DFT results

DFT-r2SCAN run on rhombohedral CoZrGe2Si2 (R3m, No. 160) finished: average DOS within approximately ±0.2 eV of the Fermi level = 0.261 states/eV per atom
revPBE run on Ti3V2CN4 (R-3m), +2.4% uniaxial strain along [11-20] finished: average DOS within approximately ±0.2 eV of the Fermi level = 0.501 states/eV per atom
DFT (LDA) run on Cu2Mn2AsSb (P4mm), +2.4% uniaxial strain along [001], other dimensions held (remark: not the ground state) finished: average DOS within approximately ±0.2 eV of the Fermi level = 0.576 states/eV per atom, spin polarization around the Fermi energy = -37.11 %, largest atomic spin magnetic moment = 3.972 Bohr magnetons
BLYP run on tetragonal MoW2Ta2 (I4mm, No. 107), +3% equibiaxial strain in (001), other strain components zero (remark: doubtful: the differences between the cells may be largely numerical noise or rounding) finished: average DOS within approximately ±0.2 eV of the Fermi level = 0.571 states/eV per atom
DFT-PBE run on ZrTiSi2 (Pmn21), -2.4% biaxial strain in the (001) plane, other dimensions held finished: average DOS within approximately ±0.2 eV of the Fermi level = 0.301 states/eV per atom, E_strain = 22.34 meV/atom, average in-plane normal stress (+ tensile, − compressive) = -9.422 GPa
PBEsol+SOC run on hexagonal NbTaN2 (P-6m2, No. 187) (remark: doubtful) finished: average DOS within approximately ±0.2 eV of the Fermi level = 0.074 states/eV per atom
TPSS run on nitinol austenite finished: average DOS within approximately ±0.2 eV of the Fermi level = 1.372 states/eV per atom, ⟨vF⟩ = 3.448 10⁵ m/s
LAK run on orthorhombic Ta2NbHf2C5 (Imm2, No. 44) finished: average DOS within approximately ±0.2 eV of the Fermi level = 0.282 states/eV per atom
DFT-PBE run on CoIr2RuSi4 (Pm), at 12 GPa finished: average DOS within approximately ±0.2 eV of the Fermi level = 0.264 states/eV per atom, spin polarization around the Fermi energy = -30.00 %, largest atomic spin magnetic moment = 0.323 Bohr magnetons
DFT-PBE run on C15 NbCo2 (Fd-3m) finished: average DOS within approximately ±0.2 eV of the Fermi level = 1.647 states/eV per atom
rSCAN run on orthorhombic TiHfN (Cmmm, No. 65) finished: average DOS within approximately ±0.2 eV of the Fermi level = 0.430 states/eV per atom
DFT (LDA) run on orthorhombic MnCrSe2 (Imm2, No. 44) finished: average DOS within approximately ±0.2 eV of the Fermi level = 0.677 states/eV per atom, spin polarization around the Fermi energy = 6.17 %, largest atomic spin magnetic moment = 3.693 Bohr magnetons
DFT-PBE run on rhombohedral ZnAu (R-3m, No. 166) finished: average DOS within approximately ±0.2 eV of the Fermi level = 0.304 states/eV per atom, ⟨vF⟩ = 10.89 10⁵ m/s
SCAN run on monoclinic RuPt3Ge2Si2 (Pm, No. 6) finished: average DOS within approximately ±0.2 eV of the Fermi level = 0.189 states/eV per atom
WC run on rhombohedral RuPbO3 (R3m, No. 160), using the PbZrO3 cell parameters finished: average DOS within approximately ±0.2 eV of the Fermi level = 0.552 states/eV per atom, spin polarization around the Fermi energy = -24.30 %, largest atomic spin magnetic moment = 1.305 Bohr magnetons
PW91 run on PtCoOSe (R3m), +2.25% uniaxial strain along [1-100] (remark: doubtful) finished: average DOS within approximately ±0.2 eV of the Fermi level = 0.491 states/eV per atom
WC run on monoclinic CuNiLi2O4 (P2/m, No. 10) finished: average DOS within approximately ±0.2 eV of the Fermi level = 0.149 states/eV per atom
DFT-PBEsol run on tetragonal Pt2Sb (P4/nmm, No. 129) finished: average DOS within approximately ±0.2 eV of the Fermi level = 0.481 states/eV per atom
DFT-PBE run on trigonal TaGaCGe (P3m1, No. 156), +2% equibiaxial strain in (0001), other strain components zero finished: average DOS within approximately ±0.2 eV of the Fermi level = 0.445 states/eV per atom, E_strain = 9.240 meV/atom, average in-plane normal stress (+ tensile, − compressive) = 4.328 GPa
DFT (LDA) run on L12 Ni3Pt finished: average DOS within approximately ±0.2 eV of the Fermi level = 1.725 states/eV per atom, ⟨vF⟩ = 2.464 10⁵ m/s, spin polarization around the Fermi energy = -55.07 %, largest atomic spin magnetic moment = 0.627 Bohr magnetons
DFT-PBEsol run on cubic Pt4ZrCa (F-43m, No. 216), using the BaZrPt4 cell parameters finished: average DOS within approximately ±0.2 eV of the Fermi level = 0.590 states/eV per atom
DFT-PBEsol run on tetragonal Pd3Na (I4/mmm, No. 139), (001) in-plane biaxial strain of +1% finished: average DOS within approximately ±0.2 eV of the Fermi level = 1.204 states/eV per atom, ⟨vF⟩ = 1.992 10⁵ m/s, E_strain = 1.258 meV/atom, average in-plane normal stress (+ tensile, − compressive) = 1.083 GPa
rev-vdW-DF2 run on trigonal GeSi2C2Sn (P3m1, No. 156) finished: average DOS within approximately ±0.2 eV of the Fermi level = 0.317 states/eV per atom
DFT-PBEsol run on hexagonal Pt2Ge (P6_3/mmc, No. 194), at p = 20 GPa finished: average DOS within approximately ±0.2 eV of the Fermi level = 0.590 states/eV per atom